Relaxed structures from a DFT study of C on As's site next to Te on As's site in InGaAs2 (P-4m2)

They can include metastable forms and reference structures, such as a clean host or a free molecule. Learned potentials proposed many of the starting structures, and made any amorphous part.

A periodic cell (As126CGa64In64Te), relaxed in HSE06:
256
Lattice="-16.6389 0 11.8529 16.6389 0 11.8529 0 16.6389 -11.8529" pbc="T T T"
As 0.016 14.548 -10.245
As -2.079 16.619 -7.504
In -4.16 12.48 -5.928
In 0.007 12.483 -5.929
In -4.17 16.632 -5.91
In 4.19 16.616 -5.929
As 0.017 14.586 -4.366
As 8.307 14.579 -4.357
As 0.025 6.224 -4.304
As -4.158 10.4 -4.332
As 0.005 10.401 -4.332
As 4.162 10.395 -4.329
As 4.166 14.55 -4.326
As -8.342 14.575 -4.301
As -4.163 14.553 -4.325
Ga -6.24 10.402 -2.963
Ga -2.076 10.405 -2.966
Ga 2.084 10.395 -2.96
Ga 6.241 10.391 -2.958
Ga -6.247 14.562 -2.955
Ga -2.066 14.574 -2.981
Ga 2.082 14.561 -2.969
Ga 6.245 14.555 -2.963
Ga -10.425 14.597 -2.911
As -2.077 8.323 -1.596
As 2.084 8.312 -1.588
As -6.241 12.479 -1.591
As -2.072 12.491 -1.606
As 2.081 12.479 -1.598
As 6.242 12.475 -1.594
In 0.016 4.308 -0.137
In -4.172 4.177 -0.001
In -8.319 8.323 0.001
In -4.163 8.328 -0.009
In 0.003 8.333 0.005
In 4.165 8.269 0.004
In 8.32 8.31 0.01
In -12.474 12.53 0.004
In -8.319 12.49 0.01
In -4.154 12.486 -0.005
In 0.003 12.486 -0.002
In 4.161 12.461 0.001
In 8.32 12.477 0.001
In 4.161 16.634 0.001
In 12.467 16.622 -0.001
In 4.194 3.863 0.27
As -4.2 2.08 1.58
Te 0.092 2.08 1.61
C 4.237 2.08 1.618
As -8.322 6.24 1.596
As -4.168 6.249 1.595
As 4.176 6.17 1.578
As 8.311 6.228 1.595
As 0.016 6.252 1.608
As -12.476 10.429 1.59
As -8.319 10.401 1.595
As -4.158 10.403 1.595
As 0.003 10.409 1.598
As 4.163 10.37 1.59
As 8.32 10.399 1.595
As 12.481 10.396 1.595
As 4.16 14.549 1.594
As -12.462 14.629 1.578
As -8.327 14.571 1.595
As -4.158 14.561 1.595
As 0.002 14.563 1.596
As 8.317 14.559 1.596
As 12.471 14.55 1.595
Ga 2.67 2.08 2.87
Ga -2.084 6.248 2.948
Ga 14.555 14.551 2.948
Ga -10.402 6.24 2.967
Ga -6.249 6.241 2.971
Ga 2.129 6.229 2.964
Ga 6.23 6.228 2.977
Ga -14.552 10.403 2.964
Ga -10.399 10.402 2.965
Ga -6.243 10.397 2.965
Ga -2.077 10.405 2.965
Ga 2.087 10.396 2.964
Ga 6.24 10.397 2.965
Ga 10.396 10.402 2.965
Ga -14.509 14.57 2.964
Ga -10.409 14.571 2.977
Ga -6.249 14.559 2.954
Ga -2.079 14.56 2.964
Ga 2.082 14.559 2.965
Ga 6.237 14.56 2.967
Ga 10.39 14.558 2.971
Ga -2.233 2.08 3.066
As 2.151 0.046 4.275
As 2.151 4.114 4.275
As 6.209 4.107 4.264
As -6.245 4.161 4.34
As -2.079 4.18 4.349
As -10.398 8.319 4.333
As -6.248 8.317 4.342
As -2.077 8.32 4.33
As 2.085 8.313 4.328
As 6.242 8.319 4.331
As 10.397 8.32 4.327
As -14.554 12.486 4.328
As -10.397 12.48 4.331
As -6.242 12.479 4.327
As -2.069 12.484 4.34
As 2.085 12.479 4.334
As 6.24 12.48 4.333
As 10.391 12.482 4.342
As 14.562 12.48 4.33
In -8.328 0.003 5.941
In 0.058 0.042 5.882
In -12.48 4.148 5.936
In 0.058 4.118 5.882
In 8.281 4.137 5.879
In -8.328 4.157 5.941
In -4.17 4.167 5.943
In 4.19 4.183 5.924
In -16.626 8.307 5.942
In -12.475 8.315 5.932
In -8.33 8.304 5.946
In -4.16 8.32 5.925
In 0.007 8.317 5.923
In 4.165 8.325 5.927
In 8.319 8.321 5.927
In 12.477 8.325 5.918
In -12.474 12.474 5.927
In -8.32 12.479 5.927
In -4.162 12.474 5.918
In 0.013 12.492 5.942
In 4.164 12.485 5.932
In 8.309 12.495 5.946
As -12.476 2.08 7.542
As -8.33 2.08 7.538
As -4.159 2.08 7.525
As 0.016 2.08 7.521
As 4.168 2.08 7.504
As 8.311 2.08 7.508
As 12.473 2.08 7.512
As -12.47 6.233 7.526
As -4.163 6.246 7.528
As 0.017 6.213 7.487
As 4.166 6.249 7.527
As 8.307 6.22 7.496
As 12.471 6.242 7.507
As -8.32 10.398 7.523
As -4.158 10.399 7.521
As 0.005 10.398 7.521
As 4.162 10.404 7.524
As 8.319 10.401 7.523
As -4.168 14.557 7.507
As 0.025 14.575 7.549
As 4.169 14.566 7.526
As -8.342 6.224 7.552
Ga -14.557 2.08 8.919
Ga -10.399 2.08 8.934
Ga -6.243 2.08 8.894
Ga -2.075 2.08 8.886
Ga 2.102 2.08 8.886
Ga 6.236 2.08 8.883
Ga 10.391 2.08 8.878
Ga -14.517 6.212 8.926
Ga -10.425 6.203 8.942
Ga -6.247 6.238 8.897
Ga -2.066 6.226 8.872
Ga 2.082 6.238 8.884
Ga 6.245 6.244 8.889
Ga 10.387 6.235 8.872
Ga 14.552 6.254 8.868
Ga -6.24 10.397 8.89
Ga -2.076 10.394 8.887
Ga 2.084 10.405 8.893
Ga 6.241 10.408 8.894
Ga -2.087 14.545 8.868
Ga -6.252 14.564 8.872
Ga 2.122 14.587 8.926
As 14.528 4.167 10.229
As -2.072 8.308 10.247
As 10.394 8.315 10.249
As -6.245 12.485 10.249
As -2.111 16.633 10.229
As -14.44 0.03 10.324
As -10.466 0.034 10.337
As -6.241 0.001 10.261
As -2.077 0.003 10.255
As 2.083 0.001 10.256
As 6.238 0 10.255
As 10.393 0.002 10.25
As -14.44 4.13 10.324
As -10.466 4.127 10.337
As -6.241 4.159 10.261
As -2.077 4.157 10.255
As 2.083 4.16 10.256
As 6.238 4.161 10.255
As 10.393 4.159 10.25
As -10.397 8.311 10.265
As -6.241 8.32 10.262
As 2.081 8.32 10.255
As 6.242 8.324 10.259
As -2.077 12.476 10.257
As 2.084 12.487 10.264
As 6.242 12.488 10.265
In 0.016 16.491 11.715
In -8.329 0.02 11.847
In -8.329 4.141 11.847
In -4.154 8.313 11.848
In -4.163 12.471 11.844
In -4.161 0.004 11.853
In 0.003 0.003 11.851
In 8.315 -0.002 11.852
In -4.161 4.156 11.853
In 0.003 4.157 11.851
In 4.161 4.166 11.854
In 8.315 4.162 11.852
In 0.003 8.313 11.85
In 4.161 8.338 11.854
In 0.003 12.467 11.858
In -12.444 0.297 12.123
As -0.013 2.08 13.45
As 4.151 2.08 13.447
As 8.304 2.08 13.446
As -4.158 6.238 13.448
As 0.002 6.236 13.449
As 4.16 6.25 13.447
As -8.415 2.08 13.455
As -4.194 2.08 13.452
As 0.003 10.39 13.451
Ga -10.694 2.08 14.594
Ga -6.307 2.08 14.802
Ga -2.101 2.08 14.814
Ga 2.07 2.08 14.818
Ga 6.228 2.08 14.821
Ga 10.368 2.08 14.828
Ga -6.249 6.24 14.806
Ga -2.079 6.239 14.817
Ga 2.082 6.24 14.818
Ga -2.077 10.395 14.818
As -10.43 0.053 16.116
As -6.253 0.002 16.173
As -2.081 0.001 16.186
As 2.081 0 16.187
As 6.237 0.001 16.189
As 10.394 0 16.193
As -6.253 4.159 16.173
As -2.081 4.159 16.186
As 2.081 4.16 16.187
As 6.237 4.159 16.189
As -2.069 8.315 16.193
As 2.085 8.32 16.187
In -8.358 0.023 17.732
In -4.172 0.001 17.766
In 0.001 -0.001 17.783
In 4.159 0.012 17.789
In -4.172 4.159 17.766
In 0.001 4.161 17.783
As 0.013 2.08 19.381
Ga -2.077 2.08 20.716

A periodic cell (As126CGa64In64Te), relaxed in DD-r2SCAN (8% exact exchange):
256
Lattice="-16.578 0 11.8196 16.578 0 11.8196 0 16.578 -11.8196" pbc="T T T"
As 0.015 14.493 -10.212
As -2.072 16.558 -7.485
In -4.145 12.433 -5.911
In 0.007 12.436 -5.913
In -4.156 16.571 -5.893
In 4.175 16.554 -5.91
As 0.025 6.201 -4.288
As -4.143 10.361 -4.316
As 0.004 10.362 -4.316
As 4.146 10.357 -4.313
As -8.311 14.521 -4.285
As -4.148 14.499 -4.309
As 0.017 14.532 -4.349
As 4.15 14.495 -4.309
As 8.277 14.525 -4.341
Ga -6.218 10.364 -2.955
Ga -2.069 10.367 -2.958
Ga 2.076 10.356 -2.952
Ga 6.218 10.353 -2.95
Ga -2.059 14.52 -2.972
Ga 2.074 14.507 -2.96
Ga 6.222 14.501 -2.955
Ga -10.387 14.542 -2.903
Ga -6.224 14.508 -2.947
As -2.07 8.292 -1.596
As 2.076 8.282 -1.588
As -6.218 12.433 -1.59
As -2.064 12.445 -1.605
As 2.073 12.433 -1.597
As 6.219 12.429 -1.593
In 0.016 4.297 -0.14
In -4.158 4.162 0
In 4.149 8.239 0.003
In -8.289 8.292 0.001
In -4.149 8.297 -0.008
In 0.003 8.303 0.005
In 8.289 8.279 0.01
In -8.289 12.443 0.01
In -4.139 12.44 -0.005
In 0.002 12.441 -0.002
In 4.145 12.415 0.002
In 8.289 12.431 0.001
In -12.429 12.483 0.003
In 4.145 16.572 0.001
In 8.284 16.576 -0.001
In 12.42 16.561 0
In 4.179 3.851 0.268
As -4.187 2.072 1.58
Te 0.09 2.072 1.605
C 4.223 2.072 1.619
As 4.161 6.148 1.577
As -8.292 6.217 1.595
As -4.153 6.226 1.595
As 0.015 6.23 1.608
As 8.281 6.205 1.594
As 4.147 10.332 1.589
As -12.431 10.391 1.589
As -8.289 10.362 1.595
As -4.143 10.365 1.594
As 0.003 10.372 1.598
As 8.289 10.36 1.595
As 12.435 10.357 1.594
As -8.297 14.517 1.594
As -4.143 14.507 1.595
As 0.001 14.51 1.595
As 4.145 14.495 1.593
As 8.286 14.505 1.595
As 12.425 14.496 1.595
As -12.417 14.574 1.577
Ga 2.657 2.072 2.864
Ga -2.077 6.225 2.941
Ga -6.226 14.506 2.945
Ga 14.501 14.497 2.941
Ga -10.364 6.217 2.958
Ga -6.226 6.218 2.963
Ga 2.121 6.206 2.956
Ga 6.207 6.205 2.968
Ga -14.499 10.364 2.956
Ga -10.361 10.364 2.956
Ga -6.22 10.359 2.957
Ga -2.07 10.366 2.957
Ga 2.079 10.358 2.956
Ga 6.217 10.359 2.956
Ga 10.358 10.363 2.957
Ga -14.457 14.516 2.956
Ga -10.371 14.517 2.968
Ga -2.072 14.507 2.956
Ga 2.074 14.505 2.956
Ga 6.214 14.506 2.958
Ga 10.352 14.504 2.963
Ga -2.227 2.072 3.058
As 6.186 4.093 4.249
As 2.144 0.044 4.261
As -6.223 4.145 4.324
As 2.144 4.1 4.261
As -2.072 4.164 4.334
As -10.361 8.289 4.317
As -6.226 8.286 4.326
As -2.07 8.289 4.315
As 2.077 8.283 4.312
As 6.219 8.288 4.315
As 10.358 8.29 4.311
As -14.501 12.44 4.312
As -10.359 12.434 4.315
As -6.22 12.433 4.311
As -2.062 12.438 4.325
As 2.077 12.433 4.318
As 6.218 12.434 4.317
As 10.352 12.436 4.326
As 14.508 12.433 4.315
In -8.298 0.003 5.925
In 0.058 0.041 5.866
In -12.435 4.133 5.919
In -8.298 4.142 5.925
In 0.058 4.104 5.866
In 8.25 4.122 5.863
In -4.156 4.152 5.927
In 4.175 4.168 5.909
In -16.565 8.276 5.925
In -12.43 8.284 5.915
In -8.3 8.274 5.929
In -4.145 8.289 5.908
In 0.007 8.286 5.907
In 4.149 8.295 5.91
In 8.288 8.29 5.91
In 12.43 8.295 5.901
In -12.429 12.428 5.91
In -8.29 12.433 5.91
In -4.148 12.428 5.901
In 0.013 12.446 5.925
In 4.148 12.438 5.915
In 8.278 12.449 5.929
As -12.43 2.072 7.524
As -8.3 2.072 7.521
As -4.145 2.072 7.507
As 0.015 2.072 7.504
As 4.153 2.072 7.488
As 8.281 2.072 7.491
As 12.427 2.072 7.495
As -12.424 6.211 7.507
As -8.312 6.202 7.534
As -4.148 6.223 7.511
As 0.017 6.19 7.47
As 4.15 6.227 7.511
As 8.277 6.198 7.479
As 12.424 6.219 7.489
As -8.29 10.36 7.506
As -4.143 10.361 7.504
As 0.004 10.36 7.503
As 4.146 10.366 7.507
As 8.288 10.363 7.506
As -4.154 14.503 7.489
As 0.025 14.521 7.531
As 4.154 14.512 7.507
Ga -2.059 6.203 8.847
Ga 10.349 6.212 8.848
Ga 14.497 6.231 8.843
Ga -6.229 14.511 8.848
Ga -2.081 14.491 8.843
Ga -14.504 2.072 8.894
Ga -10.361 2.072 8.909
Ga -6.221 2.072 8.869
Ga -2.068 2.072 8.861
Ga 2.094 2.072 8.861
Ga 6.213 2.072 8.859
Ga 10.353 2.072 8.853
Ga -14.464 6.19 8.9
Ga -10.387 6.18 8.916
Ga -6.224 6.215 8.872
Ga 2.074 6.215 8.859
Ga 6.222 6.221 8.865
Ga -6.218 10.359 8.865
Ga -2.069 10.355 8.862
Ga 2.076 10.366 8.867
Ga 6.218 10.369 8.869
Ga 2.114 14.532 8.9
As -6.218 0 10.228
As -2.07 0.003 10.223
As 2.075 0 10.223
As 6.215 -0.001 10.223
As 10.354 0.001 10.218
As -6.218 4.144 10.228
As -2.07 4.141 10.223
As 2.075 4.144 10.223
As 6.215 4.145 10.223
As 10.354 4.143 10.218
As 14.473 4.152 10.196
As -10.359 8.281 10.232
As -6.218 8.29 10.229
As -2.064 8.278 10.214
As 2.073 8.289 10.223
As 6.219 8.294 10.227
As 10.356 8.284 10.216
As -6.222 12.439 10.216
As -2.07 12.43 10.224
As 2.076 12.44 10.232
As 6.219 12.441 10.232
As -2.105 16.571 10.195
As -14.387 0.029 10.29
As -10.427 0.032 10.303
As -14.387 4.116 10.29
As -10.427 4.112 10.303
In 0.016 16.425 11.679
In -8.298 0.019 11.814
In -4.146 0.004 11.82
In 0.002 0.003 11.818
In -8.298 4.126 11.814
In -4.146 4.141 11.82
In 0.002 4.141 11.818
In 8.284 4.146 11.818
In 4.145 4.15 11.821
In -4.139 8.283 11.814
In 0.002 8.282 11.817
In 4.145 8.307 11.821
In -4.149 12.425 11.811
In 0.003 12.419 11.824
In -12.399 0.293 12.087
As -8.383 2.072 13.42
As -4.179 2.072 13.418
As -0.014 2.072 13.416
As 4.135 2.072 13.413
As 8.273 2.072 13.412
As -4.143 6.215 13.414
As 0.001 6.213 13.415
As 4.145 6.227 13.412
As 0.003 10.351 13.417
Ga -10.651 2.072 14.556
Ga -6.284 2.072 14.76
Ga -2.094 2.072 14.773
Ga 2.062 2.072 14.776
Ga 6.204 2.072 14.779
Ga 10.328 2.072 14.786
Ga -6.226 6.217 14.765
Ga -2.072 6.216 14.775
Ga 2.074 6.217 14.776
Ga -2.07 10.356 14.777
As -6.23 0.001 16.124
As -2.074 0.001 16.137
As 2.073 0 16.138
As 6.214 0.001 16.139
As 10.355 -0.001 16.144
As -10.392 0.051 16.069
As -6.23 4.143 16.124
As -2.074 4.144 16.137
As 2.073 4.144 16.138
As 6.213 4.144 16.139
As -2.062 8.284 16.144
As 2.077 8.289 16.138
In -8.328 0.023 17.683
In -4.157 0.001 17.716
In 0.001 -0.001 17.733
In 4.143 0.012 17.739
In -4.157 4.144 17.716
In 0.001 4.146 17.733
As 0.013 2.072 19.33
Ga -2.07 2.072 20.657

A periodic cell (As126CGa64In64Te), relaxed in r2SCAN:
256
Lattice="-16.6121 0 11.8449 16.6121 0 11.8449 0 16.6121 -11.8449" pbc="T T T"
As 0.015 14.523 -10.233
As -2.077 16.592 -7.502
In -4.154 12.459 -5.924
In 0.007 12.462 -5.925
In -4.164 16.605 -5.905
In 4.184 16.588 -5.923
As 0.017 14.562 -4.358
As 0.025 6.214 -4.296
As -4.152 10.383 -4.324
As 0.004 10.384 -4.325
As 4.155 10.378 -4.321
As -4.157 14.529 -4.317
As 4.159 14.525 -4.317
As -8.329 14.551 -4.293
As 8.294 14.555 -4.349
Ga -6.231 10.385 -2.961
Ga -2.073 10.388 -2.964
Ga 2.08 10.378 -2.958
Ga 6.23 10.375 -2.957
Ga -6.237 14.538 -2.953
Ga -2.063 14.55 -2.978
Ga 2.078 14.537 -2.967
Ga 6.235 14.531 -2.961
Ga -10.409 14.572 -2.909
As -2.074 8.309 -1.6
As 2.08 8.299 -1.592
As -6.231 12.458 -1.594
As -2.069 12.471 -1.61
As 2.078 12.459 -1.601
As 6.231 12.454 -1.597
In 0.016 4.307 -0.141
In -4.166 4.17 0
In -8.306 8.309 0.001
In -4.157 8.314 -0.009
In 0.003 8.32 0.005
In 4.158 8.256 0.003
In 8.306 8.296 0.01
In 4.154 12.441 0.002
In -12.454 12.509 0.003
In -8.306 12.469 0.01
In -4.147 12.466 -0.005
In 0.002 12.466 -0.002
In 8.306 12.456 0.001
In 4.154 16.606 0.001
In 8.301 16.61 -0.001
In 12.446 16.595 0
In 4.188 3.859 0.269
As -4.196 2.077 1.584
Te 0.091 2.077 1.609
C 4.233 2.077 1.625
As -8.309 6.23 1.599
As -4.162 6.239 1.599
As 0.015 6.243 1.612
As 4.169 6.161 1.581
As 8.298 6.218 1.598
As -12.457 10.412 1.594
As -8.306 10.384 1.599
As -4.152 10.386 1.599
As 0.003 10.393 1.602
As 4.155 10.353 1.594
As 8.306 10.382 1.599
As 12.46 10.379 1.599
As -8.314 14.547 1.598
As -4.152 14.537 1.599
As 0.001 14.54 1.599
As 4.153 14.525 1.597
As 8.303 14.535 1.599
As 12.45 14.526 1.599
As -12.443 14.604 1.581
Ga 2.662 2.077 2.869
Ga -2.081 6.238 2.947
Ga 14.531 14.527 2.947
Ga -10.386 6.229 2.965
Ga -6.239 6.231 2.969
Ga 2.126 6.219 2.962
Ga 6.22 6.218 2.974
Ga -14.529 10.386 2.962
Ga -10.382 10.385 2.963
Ga -6.233 10.38 2.963
Ga -2.074 10.388 2.964
Ga 2.083 10.379 2.962
Ga 6.23 10.38 2.963
Ga 10.379 10.385 2.963
Ga -14.486 14.547 2.962
Ga -10.393 14.547 2.974
Ga -6.239 14.536 2.952
Ga -2.076 14.536 2.962
Ga 2.078 14.535 2.963
Ga 6.226 14.536 2.965
Ga 10.373 14.534 2.969
Ga -2.232 2.077 3.065
As 2.148 0.045 4.269
As 2.148 4.108 4.269
As 6.199 4.101 4.257
As -6.236 4.154 4.333
As -2.077 4.173 4.343
As -10.382 8.306 4.325
As -6.239 8.303 4.334
As -2.074 8.306 4.323
As 2.081 8.3 4.321
As 6.231 8.305 4.323
As 10.38 8.307 4.319
As -14.531 12.465 4.321
As -10.381 12.46 4.323
As -6.232 12.458 4.319
As -2.066 12.464 4.333
As 2.081 12.459 4.326
As 6.23 12.459 4.325
As 10.374 12.462 4.334
As 14.538 12.459 4.323
In -8.315 0.003 5.937
In 0.058 0.041 5.878
In -12.461 4.141 5.932
In 0.058 4.112 5.878
In 8.267 4.131 5.876
In -8.315 4.15 5.937
In -4.164 4.16 5.94
In 4.184 4.177 5.922
In -16.599 8.293 5.938
In -12.455 8.301 5.927
In -8.317 8.291 5.942
In -4.154 8.306 5.921
In 0.007 8.303 5.92
In 4.157 8.312 5.922
In 8.305 8.307 5.923
In 12.456 8.312 5.914
In -12.455 12.454 5.922
In -8.307 12.458 5.923
In -4.156 12.453 5.914
In 0.013 12.472 5.938
In 4.157 12.464 5.927
In 8.295 12.475 5.942
As -12.456 2.077 7.541
As -8.317 2.077 7.538
As -4.153 2.077 7.524
As 0.015 2.077 7.521
As 4.161 2.077 7.504
As 8.298 2.077 7.508
As 12.453 2.077 7.511
As -12.45 6.224 7.524
As -4.157 6.236 7.528
As 0.017 6.203 7.487
As 4.159 6.24 7.528
As 8.294 6.21 7.496
As 12.45 6.232 7.506
As -8.307 10.381 7.523
As -4.152 10.382 7.521
As 0.004 10.382 7.52
As 4.155 10.387 7.524
As 8.305 10.384 7.523
As -4.162 14.533 7.506
As 4.162 14.542 7.524
As 0.025 14.551 7.549
As -8.329 6.214 7.552
Ga -14.534 2.077 8.913
Ga -10.383 2.077 8.928
Ga -6.234 2.077 8.888
Ga -2.072 2.077 8.88
Ga 2.098 2.077 8.879
Ga 6.226 2.077 8.877
Ga 10.374 2.077 8.872
Ga -14.493 6.203 8.919
Ga -10.409 6.193 8.936
Ga -6.237 6.227 8.892
Ga -2.063 6.215 8.866
Ga 2.078 6.228 8.878
Ga 6.235 6.234 8.884
Ga 10.37 6.225 8.866
Ga 14.527 6.244 8.862
Ga -6.231 10.38 8.884
Ga -2.073 10.377 8.881
Ga 2.08 10.387 8.886
Ga 6.23 10.391 8.888
Ga -6.242 14.54 8.866
Ga -2.085 14.521 8.862
Ga 2.119 14.562 8.919
As -6.231 0 10.249
As -2.074 0.003 10.244
As 2.079 0 10.244
As 6.228 -0.001 10.244
As 10.376 0.001 10.239
As -2.074 4.15 10.244
As -6.231 4.153 10.249
As 2.079 4.153 10.244
As 6.228 4.154 10.244
As 10.376 4.152 10.239
As 14.502 4.16 10.216
As -2.069 8.295 10.235
As 2.078 8.306 10.244
As 6.231 8.311 10.248
As 10.377 8.301 10.237
As -6.235 12.464 10.237
As -2.074 12.456 10.245
As -2.11 16.605 10.216
As -14.416 0.029 10.311
As -10.449 0.032 10.325
As -14.416 4.124 10.311
As -10.449 4.121 10.325
As -10.38 8.298 10.253
As -6.231 8.307 10.25
As 2.08 12.466 10.253
As 6.232 12.467 10.253
In 0.016 16.459 11.704
In -8.315 0.019 11.839
In -4.155 0.004 11.845
In 0.003 0.003 11.843
In -8.315 4.134 11.839
In -4.155 4.149 11.845
In 0.003 4.15 11.843
In 4.154 4.159 11.846
In 8.301 4.155 11.844
In -4.147 8.3 11.84
In 0.002 8.299 11.842
In 4.154 8.324 11.846
In 0.003 12.445 11.85
In -4.157 12.451 11.836
In -12.425 0.294 12.113
As -8.401 2.077 13.45
As -4.188 2.077 13.448
As -0.014 2.077 13.446
As 4.144 2.077 13.442
As 8.29 2.077 13.442
As -4.152 6.228 13.444
As 0.001 6.226 13.444
As 4.153 6.24 13.442
As 0.003 10.372 13.447
Ga -10.674 2.077 14.588
Ga -6.297 2.077 14.792
Ga -2.098 2.077 14.805
Ga 2.066 2.077 14.807
Ga 6.217 2.077 14.811
Ga 10.349 2.077 14.818
Ga -6.239 6.23 14.797
Ga -2.076 6.229 14.807
Ga 2.078 6.23 14.808
Ga -2.074 10.378 14.808
As -10.413 0.052 16.102
As -6.243 0.001 16.157
As -2.078 0.001 16.171
As 2.077 0 16.171
As 6.226 0.001 16.173
As 10.376 -0.001 16.177
As -6.243 4.152 16.157
As -2.078 4.152 16.171
As 2.077 4.153 16.171
As 6.226 4.152 16.173
As -2.066 8.301 16.178
As 2.081 8.307 16.171
In -8.345 0.022 17.721
In -4.166 0.001 17.754
In 0.001 -0.001 17.771
In 4.151 0.012 17.777
In -4.166 4.152 17.754
In 0.001 4.154 17.771
As 0.014 2.077 19.372
Ga -2.074 2.077 20.701
